LDA on rescaled PBEsol geometries predicts that the solute element W at the (111)-oriented free surface of cubic Rh (Fm-3m) (surface: vicinal (332) (unreconstructed), step: B (close-packed, triangular microfacet), terrace width: 12.3 Å, coverage: 1 W/8.0 Å of step, configuration: step-attached adatom) has a W magnetic moment of 0.0 Bohr magnetons.

HSE06 on r²SCAN geometries gives an In atom (with a share of the trapped electrons; neighbours O at 2.20, 2.20, 2.26, 2.27 and 2.42 Å; nearest metal In at 2.84 Å; 3.72 Å from the defect) at interstitial H (charge -1; as a hydroxyl; nearest metals In at 2.5 Å, In at 2.6 Å, In at 2.7 Å, Ga at 2.8 Å and Ga at 3.1 Å) in amorphous In-Ga oxide (In:Ga = 2:1) (remark: such values missed their lab check, which had only other elements; a learned potential made the glass; metals trap two of the electrons, and in HSE06 such forms are almost never as stable as charge +1; includes a lasting rearrangement of the glass; the sign means little, as η is near 1) a C_Q (e²qQ/h) of ¹¹⁵In of -226 MHz and a η (EFG) of 0.91.

harmonic transition-state theory on r²SCAN+rVV10//rev-vdW-DF2 gives the reaction SiClCH3* → SiCH3* + Cl* on Mo/Si-terminated tetragonal MoSi2(110) (remark: the same calculation in rev-vdW-DF2 missed its lab check on barriers) a log10 of the forward rate constant in s⁻¹ at 200 °C of 12.3, a log10 of the forward rate constant in s⁻¹ at 300 °C of 12.3, a log10 of the forward rate constant in s⁻¹ at 400 °C of 12.4 and a log10 kb (s⁻¹ per site, unit coverages) at 300 °C of 9.0.

ωB97M-V//PBE0-D3(BJ) gives the gas-phase reaction Hf(OMe)4 + NH3 → Hf(NH2)(OMe)3 + MeOH (remark: not checked against measurements) a Gibbs energy change on reaction at 700 K and 1 bar of 39 kJ/mol.

B3LYP-D4/C-PCM gives the third transition state in the aqueous cleavage of the Si-C bond of SiF3-CH2CH2SiH3 (a cluster model of SiC or SiCO) by HF2⁻ (3 further explicit waters, etchant at 1 mol/L, associative path; at this point: Si-C breaks and H transfer) an interatomic distance r(Si-C) for the bond to the departing group of 2.211 Å and an absolute value of the imaginary frequency of 1262 cm-1.

r²SCAN+rVV10 predicts that Ca on Ge's site in Ge4SeS3 (P-1) (an ordered alloy, on the 2i site with 3 S neighbours at a mean 2.44 Å) has a shortest Ca–S bond length, q = 0 of 2.79 Å and a distance of the Ca atom from the lattice site, charge 0 of 0.42 Å.

r²SCAN+rVV10 predicts that a gain peak (mostly the antisymmetric C-H stretch of CH3 bonded to N; the 2nd highest in wavenumber of 3 such) in the infrared difference spectrum (after less before, reacting groups only, field normal to the surface, 20 cm-1 line width) of the step O-H* + HfCp(NMe2)3 → O-Hf(NMe2)3* + CpH on α-cristobalite SiO2(101) with 4.9 single silanols per nm² (1.6 nm² cell) (remark: not checked against measurements; the product may have lower forms) has an IR intensity increase ΔI per cell, as one line of the same peak height of 25 km/mol.

HSE06 predicts that La on Al's site next to a vacancy of O in α-Al2O3 (R-3c) (charge -1, spin 1/2, about C1 symmetry, nucleus: Al with 5 O at 1.82 to 2.06 Å, 2.76 Å from the atom with the most spin) has a ²⁷Al CQ of -11.3 MHz, a quadrupole asymmetry parameter of 0.36, a net spin within the atom's Voronoi cell of 0.294 electrons, a s-orbital spin population in the atom's PAW sphere of 0.068 electrons, a site-projected net spin of p character (PAW sphere) of 0.066 electrons and an integrated d spin density inside the atomic PAW sphere of 0.018 electrons.

r²SCAN ΔSCF on r²SCAN+rVV10 geometries predicts that a surface O atom (bonded to H and Ga, and to Ga of the adsorbate; donating an H bond to O; 0.5 Å below the adsorbate-free surface's top heavy atom; one of 2 alike) beside the adsorbed product of the step O-H* + O-GaEt2* → (O)2GaEt* + C2H6 (earlier: GaEt3 binds at O-H and loses Et as C2H6) on hydroxylated β-Ga2O3(010) surface with 5.8 terminal and 5.8 bridging OH groups per nm² (adsorbate coverage of 0.73 per nm²) (remark: its lab check passed, but had no case like this; the product may have lower forms) has an EB(O 1s) (adsorbate-free surface E_vac = 0, calibrated to one experimental line) of 536.36 eV, an O 1s chemical shift referenced to the substrate's own O 1s line of 0.62 eV, an O 1s CLS in the initial-state approximation, relative to the substrate peak of -0.16 eV and a final-state (screening) contribution to the O 1s binding energy shift from the substrate line of 0.78 eV.

detailed balance with unit sticking on r²SCAN+rVV10//rev-vdW-DF2 gives SiBr3Cl adsorbed on Si-terminated HfSi(210) (axes b < c < a) (remark: the same calculation in rev-vdW-DF2 missed its lab check on binding energies) a common logarithm of the desorption rate coefficient k_des in s⁻¹ at 200 °C of 8.2, a common logarithm of the desorption rate coefficient k_des in s⁻¹ at 300 °C of 9.7 and a common logarithm of the desorption rate coefficient k_des in s⁻¹ at 400 °C of 10.6.

PBEsol predicts that W substituting for Al at the coincidence interface of NiAl(110) with bcc Ta(110) (one solute atom per 0.70 nm², matched at 2:3 surface cells, rotated by 0°, Ta strained by 0.1% and 0.1%) (remark: the same calculation in r2SCAN missed its lab check; an idealized interface, with no sites tried inside the Ta; the conductor would break within itself first) has a Rice-Wang change in work of separation per solute atom, solute on the Ta fracture surface (negative if embrittling) of 2.84 eV.

r2SCAN gives a lithium atom occupying a magnesium lattice site in cubic ordered Mg0.125Zn0.875Se (F-43m) (ordered phase of the alloy) a Bader charge of the Li atom in charge state -1 of 0.87 e.